Simulation summary

RPBE on rescaled rev-vdW-DF2 geometries predicts that Sb in place of one Ni atom 0.1 Å below the Ni/Si-terminated NiSi(010) surface (axes b < a < c, Sb relaxes off the site) (remark: the same calculation in rev-vdW-DF2 missed its lab check on pure metals) has an E_sub (Sb from SbH3(g) − 3/2 H2(g), Ni to FM bulk Ni) of -0.73 eV and a segregation energy relative to the equivalent site 5.0 Å below the surface (negative if this site is favored) of -4.11 eV.
r2SCAN ΔSCF on r2SCAN+rVV10 geometries predicts that an O atom (in CHO2; bonded to C, and to Hf of the surface) of reacted HCOOH (split into CHO2 (on Hf) and H (on N)) on aminated m-HfO2(001) surface with bridging NH2 and bridging OH coverages of 3.8 and 3.8 nm⁻², respectively (coverage 0.95 per nm²) (remark: its lab check passed, but had no case like this; the surface is metastable, as it has a lower form; other products may be lower) has a BE(O 1s) relative to E_vac of the surface prior to adsorption (single-line experimental calibration) of 537.10 eV, an O 1s chemical shift referenced to the substrate's own O 1s line of 2.39 eV, an initial-state term of ΔE_B(O 1s) relative to the substrate line of 1.26 eV and an O 1s core-level shift from the substrate line (final-state part only) of 1.13 eV.
HISS predicts that fluorine replacing oxygen in ordered Hf0.5Zr0.5O2 (space group #7) (on the O site with 1 Hf + 2 Zr neighbours at a mean 2.11 Å, net spin 1 μB at charge 0 and 0 μB at charge -1) (remark: the host also self-traps holes; such values missed their lab check) has a full width at half maximum of the emission band at 0 K for hole capture at charge -1 of 0.51 eV.
r2SCAN ΔSCF gives an In atom (neighbours O at 2.10, 2.15, 2.21 and 2.25 Å; H at 1.83 Å; nearest metal In at 3.53 Å; 1.83 Å from the defect) at an O vacancy holding two H (charge 0; as two H on metals; the missing O was bonded to 3 In; nearest metals In at 2.0 Å, In at 2.1 Å, In at 2.2 Å, In at 3.3 Å and Zn at 3.3 Å) in non-crystalline In-Zn oxide of metal composition In:Zn = 5:1 (remark: not checked against measurements; a learned potential made the glass) a XPS chemical shift ΔE_b of the In 3d level relative to its mean in the defect-free film of 0.10 eV.
r2SCAN meta-GGA predicts that substitutional Cu on Si sites at the WSi2(110)/TiN(111) interface (tetragonal WSi2, Ti-terminated TiN) (substituting on the most open Si site, one solute atom per 0.71 nm², matched at 4:9 surface cells, rotated by 0.2°, TiN strained by 1.2% and 0.4%) (remark: not checked against measurements; an idealized interface, with no sites tried inside the TiN) has an energy change on moving the solute from a substitutional site in bulk WSi2 to the segregation site of 0.19 eV.
rev-vdW-DF2 predicts that the band of the Si-H stretch of SiH bonded to three Si (2 modes per cell) beside the reacting site before the step PH3(g) → PH2* + H* (at two bonded surface atoms (bare Ge and bare Ge)) on (110)-oriented silicon with hydrogen surface termination outside the reaction site (1.3 nm² cell) (remark: not checked against measurements) has an IR intensity per cell from the dynamic dipole normal to the surface of 25 km/mol.
optB88-vdW//rev-vdW-DF2 predicts that the reaction CH3OH* → CH3O* + H* on Ir(111) precovered with 1.9 (Cp) per nm² (1.61 nm² cell) (remark: not checked against measurements; the layer has a lower arrangement that the search missed) has a reaction energy for separately adsorbed reactants and products of -0.03 eV.
r2SCAN meta-GGA predicts that Sn on W's site in amorphous Ni55W45 (mean over sites) (remark: a learned potential made the glass) has a net atomic charge of Sn from Bader analysis of 0.15 e, a Bader volume of Sn of 16.7 Å^3, a magnetic moment on Sn of 0 μ_B and a separation of the tin atom from its closest neighbor of 2.52 Å.
harmonic transition-state theory on RPBE//rev-vdW-DF2 predicts that Si2H6* → SiH3SiH2* + H* on Ru(10-15) with 2.4 nm⁻² of preadsorbed N,N'-dimethylacetamidinate (1.69 nm² cell, Me-amd: N,N'-dimethylacetamidinate) (remark: an adsorbate has partly split; an adsorbed state may be short-lived; it may split as it lands) has a log10 k_fwd (s⁻¹) at 200 °C of 13.0, a log10 k_fwd (s⁻¹) at 300 °C of 13.1 and a log10 k_fwd (s⁻¹) at 400 °C of 13.1.
HSE06 on r2SCAN geometries gives 3C-SiC (F-43m) with B on 1.56% of the Si sites (7.6×10²⁰ cm⁻³) (periodic array of neutral dopants, at the undoped r2SCAN lattice, no spin-orbit coupling) (remark: not checked against measurements) a v_doped/v_undoped (band velocity at the Fermi surface, supercell folding corrected) of 0.98, an unfolded spectral weight at the Fermi level of 92 %, a B-derived fraction of the band at the Fermi level E_F of 1.4 % and a contribution of the replaced host atom to the band at the Fermi surface before doping of 0.4 %.
PBEsol on r2SCAN geometries gives dissolved Mo in hafnium diboride (space group #191) (rich limits set by the pure elements or spontaneous vacancies, ignoring other compounds) (remark: the same calculation in r2SCAN missed its lab check; may not be converged with the cell's size; this route is in doubt) an equilibrium activation energy Q for diffusion via Hf vacancies in the Hf-rich limit, measured from its lowest-energy site of 11.44 eV and an activation energy for Hf-vacancy-mediated diffusion at equilibrium under B-rich conditions, referenced to the most stable site of 8.20 eV.
DFT (PBEsol) gives the band of the O-H stretch of weakly hydrogen-bonded OH bonded to Si (the lower in wavenumber of 2 such; one mode per cell) at the reacting site before the step O-HfI3* + H2O → O-HfI2(OH)* + HI (earlier: HfI4 binds at O-H and loses I as HI) on α-cristobalite SiO2(101) surface with 4.9 single silanol groups per nm² (1.6 nm² cell) a ⟨d⟩ of the stretching bonds of 0.983 Å.